amorphous InGaZnO4, O atom (bonded to 2 In and 1 Ga; 2.68 Å from the defect) at an O vacancy holding one H (charge +1; as H on metal; the missing O was bonded to 1 In, 1 Ga and 1 Zn; nearest metals Ga at 2.0 Å, Zn at 2.0 Å, In at 2.5 Å, Zn at 3.2 Å and In at 3.4 Å)
functional: r²SCAN
remark: not checked against measurements; a learned potential made the glass; without the cell's charged background, about 0.2 eV higher per unit of positive charge; with the core hole its sign may differ
O 1s binding energy shift without final-state effects, relative to the O average in the defect-free film: 0.12 eV
O 1s binding energy shift in the initial-state approximation, relative to the same atom without the defect: 0.27 eV